First-principles data

At the r²SCAN level, MgRh2Sb in Fm-3m shows a maximum local moment m_max of 0.39 μB, a volume magnetization μ0M of 0.15 T, a magnitude of the spin polarisation of the Fermi-level density of states of 2 % and a magnetic energy difference ΔE = E_other − EFM (lowest-energy other order) of 12 meV per magnetic atom.
At the r²SCAN level, CoNiGa2 in Fm-3m shows a shear modulus of 77 GPa and an elastic modulus (E) of 202 GPa.
At the r²SCAN level, the (101) surface of MnTl3 in P42/mnm shows a specific surface energy of 0.48 J m-2.
At the HSE level, CdPdSeO6 in P-31c shows a calculated minimum direct band gap of 3.35 eV.
According to r²SCAN, Ba4SbAsO in I4mm has a magnetic moment per atom of 0.00 μB per atom.
At the r²SCAN level, Y12Co6Ge in Im-3 shows a V/N of 23.7 Å^3/atom.
According to AFQMC on cohesion (with the RPA's size correction), AlSiCN in Pmn21 has an atomisation energy per atom calculated with AFQMC of 6.11 eV per atom and a correlation fraction of the cohesive energy (E_coh^corr/E_coh) of 33 %.
At the r²SCAN level, KPtBi2 in R3m shows a shear modulus of 12 GPa and an elastic modulus (E) of 32 GPa.
At the r²SCAN level, the (0001) surface of BaGdZn2Ge2 in P-3m1 shows an electron work function of 2.26 eV.
At the a photovoltaic cell's simulation (drift-diffusion, with G0W0's gap and AMSET on r²SCAN's bands) level, Si3As4 in P-43m (light: lamp, lifetime: 1, gap: G0W0, bands: semilocal) shows a PV cell efficiency (lamp illumination) of 4 %, an open-circuit voltage under lamp illumination of 0.20 V, a short-circuit current per unit incident power under lamp illumination of 399 mA/W and a fill factor (FF) under the lamp of 51 %.
At the r²SCAN+rVV10 level, Cu3MoTe4 in P-43m shows a magnetic moment per atom of 0.12 μB per atom.
At the r²SCAN+U level, cubic spinel cobalt ferrite shows a magnetic moment per atom of 1.00 μB per atom. In the lab, CoFe2O4 (Fd-3m) shows a saturation moment per atom of 0.521 μB (spinel, single crystal, 10 K, flux-grown bulk crystal, partially inverse spinel).
At the r²SCAN+rVV10 level, YAsS4 in P-1 shows a ρ of 3.30 g/cm3, an energy above the lowest-energy combination of other phases of 67 meV per atom and an E_coh of 4.31 eV per atom.
According to r²SCAN, MnOs in Pm-3m has a ρ of 15.13 g/cm3, an energy above the lowest-energy combination of other phases of 55 meV per atom, an E_coh of 5.73 eV per atom and an electronic density of states at the Fermi level N(EF) of 0.44 per eV per atom.
At the r²SCAN+U level, double perovskite Sr2MnMoO6 in P21/c shows a magnetic moment per atom of 0.00 μB per atom.
At the HSE level, Sr2PtH6 in I4/mmm shows a calculated minimum direct band gap of 2.74 eV.
According to r²SCAN+rVV10, Cu2Ga2Te3Se in C2 has a V/N of 25.5 Å^3/atom.
According to r²SCAN, a (104) slab of Ta4BeB3 in Pmm2 has a specific surface energy of 3.78 J m-2.
According to HSE, spinel cobalt gallate has a calculated minimum direct band gap of 3.74 eV.
According to r²SCAN, NaGeSbO5 in C2/c has a ρ of 5.00 g/cm3, an energy above the lowest-energy combination of other phases of -18 meV per atom and an E_coh of 4.53 eV per atom.
According to r²SCAN+rVV10, Ag2I3Br in P21/m has a formation enthalpy of -0.21 eV per atom.
At the G0W0 with spin-orbit coupling level, BiSb3Se6 in P21/m shows a calculated bandgap energy of 0.66 eV.
According to r²SCAN+rVV10, Li2AuBi in F-43m has a formation enthalpy of -0.45 eV per atom.
According to r²SCAN with spin-orbit coupling in second variation, Nb2Fe3Co in P63/mmc has an orbital contribution μL to the moment of the most magnetic atom in r²SCAN of 0.038 μB.
At the r²SCAN level, a (102) slab of RbCu4S3 in P4/mmm shows a specific surface energy of 0.27 J m-2.
According to r²SCAN, SrMg2O3 in Immm has a V/N of 12.2 Å^3/atom.
According to r²SCAN, a (10-10) slab of DyMn6GaGe5 in P-6m2 has a specific surface energy of 1.19 J m-2.
At the r²SCAN level, TaNb3Ni2 in Fmm2 shows a V/N of 15.6 Å^3/atom.
At the r²SCAN+rVV10 level, a (001) slab of Sr2Ca2Sb2O in I4/mmm shows a specific surface energy of 0.50 J m-2.
At the r²SCAN level, Ca5Y3Mn3Ti5O24 in P1 shows a formation enthalpy of -3.28 eV per atom.
According to r²SCAN, Sr3SbBO3 in P63/mmc has a magnetic moment per atom of 0.00 μB per atom.
According to HSE, AgAlGeTe4 in I-4 has a calculated bandgap energy of 1.12 eV.